1. perovskite YGaO3, (001) slab, top layer O, then 2 O and Y: r²SCAN shift of the outer O atoms toward the vacuum, relative to the slab midplane -1.41 Å
2. GaAl3O6 in R-3, (10-11) slab, top layer AlO, then O and AlO: r²SCAN shift of the outer Al atoms toward the vacuum, relative to the slab midplane -0.39 Å, shift of the outer O atoms toward the vacuum, relative to the slab midplane -0.08 Å
3. NiPt3B2 in C2/m, (001) slab, top layer PtB, then Ni: r²SCAN shift of the outer B atoms toward the vacuum, relative to the slab midplane -0.61 Å, shift of the outer Pt atoms toward the vacuum, relative to the slab midplane 0.01 Å
4. zinc blende MgSe, (100) slab, top layer a half-occupied layer of Mg, then Se: r2SCAN+rVV10 shift of the outer Mg atoms toward the vacuum, relative to the slab midplane -1.12 Å
5. Ba2Ti3O8 in C2/m, (31-1) slab, top layer O, then O and Ti: r²SCAN shift of the outer O atoms toward the vacuum, relative to the slab midplane -0.06 Å
6. Ti5Si4 in P4_12_12, (100) slab, top layer Si, then a half-occupied layer of Ti and Ti2Si: r²SCAN shift of the outer Si atoms toward the vacuum, relative to the slab midplane 0.05 Å
7. Sr2CaWO6 in P21/c, (10-1) surface, ending in O over O and O: r²SCAN shift of the outer O atoms toward the vacuum, relative to the slab midplane -0.32 Å
8. Ca3GeO in Pnma, (001) slab, top layer 2 Ca, then Ca: r²SCAN (remark: The ionisation energy lies outside the usual range, so it may be wrong) shift of the outer Ca atoms toward the vacuum, relative to the slab midplane -0.35 Å
9. sinhalite (MgAlBO4), (110) slab, top layer BO, then 2 O and O: r²SCAN shift of the outer O atoms toward the vacuum, relative to the slab midplane -0.01 Å, shift of the outer B atoms toward the vacuum, relative to the slab midplane -0.40 Å
10. Y5Fe2Te2 in Cmcm, (001) slab, top layer Te, then Y: r2SCAN+rVV10 shift of the outer Te atoms toward the vacuum, relative to the slab midplane -0.06 Å
11. C-type FeP3O9, (010) slab, top layer FeO, then O: r2SCAN+U shift of the outer O atoms toward the vacuum, relative to the slab midplane 0.17 Å, shift of the outer Fe atoms toward the vacuum, relative to the slab midplane -0.67 Å
12. CuNiO2 in C2/m, (110) slab, top layer O, then CuNi: r2SCAN+U shift of the outer O atoms toward the vacuum, relative to the slab midplane -0.16 Å
13. δ-Gd2Si2O7 in Pnma, (100) slab, top layer Si, then 2 O: r²SCAN shift of the outer Si atoms toward the vacuum, relative to the slab midplane -0.41 Å
14. Cu3AsSe2S2 in C2, (100) slab, top layer a half-occupied layer of Cu, then SeS: r²SCAN shift of the outer Cu atoms toward the vacuum, relative to the slab midplane -1.09 Å
15. CaSn4Te5 in I4/mmm, (001) slab, top layer SnTe, then SnTe and CaTe: r2SCAN+rVV10 shift of the outer Te atoms toward the vacuum, relative to the slab midplane -0.05 Å, shift of the outer Sn atoms toward the vacuum, relative to the slab midplane -0.18 Å
16. ErCuIn in P-62m, (10-10) surface, ending in half a plane of ErCuIn over In: r²SCAN shift of the outer Cu atoms toward the vacuum, relative to the slab midplane -0.22 Å, shift of the outer Er atoms toward the vacuum, relative to the slab midplane -0.28 Å, shift of the outer In atoms toward the vacuum, relative to the slab midplane 0.14 Å
17. Sr3BCNCl2 in Pnma, (101) slab, top layer a half-occupied layer of Sr, then C, a half-occupied layer of Sr and Cl: r²SCAN shift of the outer Sr atoms toward the vacuum, relative to the slab midplane -0.38 Å
18. Mg2CoCr3S8 in R-3m, (01-12) slab, top layer a half-occupied layer of Cr, then 2 S: r²SCAN shift of the outer Cr atoms toward the vacuum, relative to the slab midplane -0.68 Å
19. MgCd in Pmma, (001) slab, top layer Cd, then Mg: r²SCAN shift of the outer Cd atoms toward the vacuum, relative to the slab midplane -0.21 Å
20. Pt2Mo-type VNi2 in Immm, (110) slab, top layer VNi2, then VNi2: r²SCAN shift of the outer Ni atoms toward the vacuum, relative to the slab midplane -0.05 Å, shift of the outer V atoms toward the vacuum, relative to the slab midplane -0.01 Å
21. PrRh2P2 in P4/nmm, (100) slab, top layer PrRh2P2, then PrRh2P2: r²SCAN shift of the outer Pr atoms toward the vacuum, relative to the slab midplane -0.02 Å
22. Ba3S4I2 in C2/c, (001) slab, top layer a half-occupied layer of S, then I, S, 3 Ba, S, I and 2 S: r2SCAN+rVV10 shift of the outer S atoms toward the vacuum, relative to the slab midplane -0.60 Å
23. Ti3CO3 in P2_1/m, (10-1) slab, top layer O, then O and 3 Ti: r²SCAN shift of the outer O atoms toward the vacuum, relative to the slab midplane -0.15 Å
24. NdPtSn in P-62m, (10-10) slab, top layer Nd, then Pt: r²SCAN shift of the outer Nd atoms toward the vacuum, relative to the slab midplane -0.17 Å
25. Sc4SbTe3 in I4/mmm, (101) slab, top layer a half-occupied layer of ScTe, then ScTe and ScSb: r2SCAN+rVV10 shift of the outer Sc atoms toward the vacuum, relative to the slab midplane -0.40 Å, shift of the outer Te atoms toward the vacuum, relative to the slab midplane 0.17 Å
26. Er2O2Se in P-3m1, (01-11) slab, top layer O, then Er: r²SCAN shift of the outer O atoms toward the vacuum, relative to the slab midplane -0.19 Å
27. PbNb3S6 in P63/mcm, (0001) surface, ending in half a plane of Pb over 3 S: r²SCAN shift of the outer Pb atoms toward the vacuum, relative to the slab midplane -0.42 Å
28. SrTi(BO3)2 in R-3, (10-14) slab, top layer O, then O and B: r²SCAN shift of the outer O atoms toward the vacuum, relative to the slab midplane -0.31 Å
29. TbAu2Si2 in I4/mmm, (103) surface, ending in Au over Si: r²SCAN shift of the outer Au atoms toward the vacuum, relative to the slab midplane -0.33 Å
30. KYGeS4 in P2_1, (001) slab, top layer K, then S: r2SCAN+rVV10 shift of the outer K atoms toward the vacuum, relative to the slab midplane -0.20 Å
31. K2GeF6 in P-3m1, (01-11) surface, ending in 2 F over F: r²SCAN shift of the outer F atoms toward the vacuum, relative to the slab midplane -0.01 Å
32. Cu2C3N3H5I2 in P-1, (102) slab, top layer H, then CN: r2SCAN+rVV10 shift of the outer H atoms toward the vacuum, relative to the slab midplane -0.45 Å